DFT results

F6 K1 Tl2 V1 (Fm-3m, No. 225); r2SCAN meta-GGA; magnetic moment per atom 0.20 μ_B/atom
Sb3 Sc1 Se2 Te4, 2D sheet; DFT (PBE); mean nearest-neighbor separation 2.843 Å; geometric thickness (center to center of the outermost atoms) 7.088 Å; length of lattice vector a 4.162 Å; lattice parameter b 7.353 Å; mean bond length between the Sc site and its 6 nearest neighbours 2.877 Å
Sr2ZrRuO6 (I4/m); SevenNet-0 (machine-learned potential); volume per atom 13.5 Å³/atom
TiCoNi2Si8 (Cmmm); DFT (PBE); density of states N(E) averaged over approximately E_F ± 0.4 eV 0.373 states/eV per atom
Cu3 Pt2 (P-3m1, No. 164); AM05 (remark: doubtful); density of states N(E) averaged over approximately E_F ± 0.2 eV 0.715 states/eV per atom
Zn2SeTe (P3m1); DFT (PBE); volume per atom 26.5 Å³/atom
ordered Cd0.25Zn0.75S0.75Se0.25 (R3m, No. 160); DFT (PBEsol); length of lattice vector a 7.854 Å; c lattice constant 9.573 Å; density ρ 4.712 g/cm³; mean nearest-neighbor separation 2.371 Å; min. S–1NN distance 2.340 Å; maximum first-shell bond length around sulfur 2.502 Å
Na2Be2O3 (P21/c); DFT (PBEsol); lowest zone-center optical phonon frequency (negative if imaginary) 99.80 cm⁻¹
pyrolusite (MnO2), under biaxial strain of -1.5% in the (001) plane; DFT (PBEsol); perpendicular strain ε_⊥ along the (001) normal 1.139 %
NaLiS2 (P3m1), +1.5% biaxial strain in the (0001) plane, other dimensions held; WC; calculated minimum vertical band gap 1.189 eV
Fe2 Ni2 O1 (Cmmm, No. 65); DFT (PBEsol); maximum first-shell bond length around nickel 1.913 Å
Tb3Fe3Zn (Cmcm); DFT (PBE); length of lattice vector a 4.257 Å; lattice parameter b 10.05 Å; c lattice constant 12.70 Å
Cd2 Se2 Sn1 Te1 (P3m1, No. 156), external pressure of 4.5 GPa; DFT (PBEsol); density of states N(E) averaged over approximately E_F ± 0.2 eV 0.153 states/eV per atom
ordered InTe0.5Se0.5 (R3m, No. 160); PBE+D3(BJ); length of lattice vector a 4.184 Å; c lattice constant 25.41 Å; density ρ 5.640 g/cm³; mean nearest-neighbor separation 2.756 Å; min. Te–1NN distance 2.828 Å; maximum first-shell bond length around tellurium 2.828 Å
Se1 Sn1, 2D sheet, biaxial in-plane strain ε = -0.75%; DFT (PBE); total energy per atom referenced to zero strain 1.240 meV atom⁻¹; mean normal membrane stress (tension positive) -0.569 N/m
Ge4SSeTe2, sheet, +3% biaxial strain in its plane; DFT (PBE) (remark: doubtful); valence band maximum below the vacuum level 4.77 eV
Ag2 Zn1 (I4/mmm, No. 139); DFT-LDA; density of states N(E) averaged over approximately E_F ± 0.2 eV 0.280 states/eV per atom; ⟨v_F⟩ 11.53 10⁵ m/s
ordered GeSTe0.75Se0.25, 2D sheet; HSE06 hybrid DFT; calculated VBM–CBM gap 0.00 eV
K2GaBO4 (F-43m); MS2; electron band mass 0.43 m_0
Hg3S2Se (P3m1); r2SCAN meta-GGA; lowest zone-center optical phonon frequency (negative if imaginary) 15.64 cm⁻¹
Co1 Cu2 (Fm-3m, No. 225); DFT (PBEsol); calculated VBM–CBM gap 0.00 eV
Al2 Ga1 N3 (P3m1, No. 156), under biaxial strain of +1.5% in the (10-10) plane; DFT-LDA; electron band mass 0.25 m_0
Co1 Fe1 Pt2 (Cmmm, No. 65); optB88-vdW (remark: doubtful: it includes the strain energy of another functional's geometry); E_form -0.12 eV/atom
HfTiGe2 (Pmn21); PET-OMAD-S (machine-learned potential); lowest zone-center optical phonon frequency (negative if imaginary) 93.81 cm⁻¹
O6 Sn1 Sr1 Ti2 (Amm2, No. 38); DFT (PBE); electron band mass 0.80 m_0
Co1 Fe7 (Cmmm, No. 65); EAM (force field); incompressibility 175 GPa
Ge1 Sb2 Se1 Te3, 2D sheet, biaxial in-plane strain ε = -0.5%; HSE06@PBE (remark: doubtful); E_vac − E_CBM 4.12 eV
S1 Se3 Ti1 W1 (P3m1, No. 156); GFN1-xTB (tight binding); density of states N(E) averaged over approximately E_F ± 0.2 eV 0.325 states/eV per atom
Fe5 Pt3 (Im-3m, No. 229); EAM (force field) (remark: without LO-TO splitting); top zone-centre optical mode 304 cm⁻¹
Cr1 O3 (Ama2, No. 40); r2SCAN+rVV10 (remark: doubtful: the k-points may have missed a band edge, or a crossing of bands); electron band mass 5.58 m_0
Ti3Ta3Al2C4 (P3m1); r2SCAN meta-GGA; density ρ 8.403 g/cm³; mean nearest-neighbor separation 2.259 Å; length of lattice vector a 3.100 Å; c lattice constant 18.73 Å; average distance from the Ta site to its first coordination shell 2.190 Å
6H-GeC (P6_3mc, No. 186), initial symmetry P63mc; r2SCAN meta-GGA; structural energy difference relative to the P3m1 form -0.53 meV atom⁻¹